DFT results

We ran r2SCAN+rVV10 on polar orthorhombic HfO2 containing Si on 6.25% of cation sites and uncompensated V_O on 1.56% of O sites (stress-free, one quasi-random Hf30Si2O63 cell, uniform polarization reversal with the polar and spacer layers swapping roles) and found that its mean travel of the anions relative to the cations is 0.448 Å and its effective charge of an anion over its travel is -1.93 e.
When the step in which adsorbed AlH(CH3)2F and adsorbed RhF5 react to give adsorbed Al(CH3)2F and adsorbed RhHF5 on Al/Rh-terminated RhAl(110) is calculated with RPBE//rev-vdW-DF2 (remark: this method puts whole depositions too far uphill; a pose with a barely broken bond is lower; the surface itself rearranges), the reaction energy (each species adsorbed separately) is 1.59 eV.